Computed values

Crystal, Case, Theory, Remark, Result
bare TiN(100) versus amorphous Al2O3 with 7.2 OH per nm², "initial uptake of bis(tert-butylimido)bis(dimethylamido)molybdenum after the inhibitor butanal (100 Pa; a layer with a one-molecule gap in each cell wherever it stays), gas-phase precursor at a pressure of 10 Pa", transition-state theory on optB88-vdW//r2SCAN+rVV10 (no better than guessing on published processes), "r2SCAN+rVV10 missed its lab check on sticking probabilities; first steps on ideal surfaces, not a film's selectivity; one patch of a glass that a learned potential made; the slab has a lower form; this approach missed its lab check on selectivity; uptake on Al2O3 is rough; uptake on TiN(100) is rough", "orders of magnitude in uptake-rate ratio, TiN(100) over Al2O3, at 150 °C -26.5; orders of magnitude in uptake-rate ratio, TiN(100) over Al2O3, at 250 °C -24.2"
lanthanum- and cerium-doped Pca2_1 HfO2 with the two dopants on 6.25% and 3.12% of the cation sites respectively and 1.56% of the O sites vacant for charge compensation, "stress-free, one Hf29La2CeO63 SQS, monodomain, 1 = long axis, 3 = polarization direction with fluorite as the nonpolar reference", DFT-PBEsol, not checked against measurements, elastic constant C11 347 GPa; elastic constant C22 360 GPa; elastic constant C33 365 GPa; elastic constant C23 127 GPa; elastic constant C13 115 GPa; elastic constant C12 138 GPa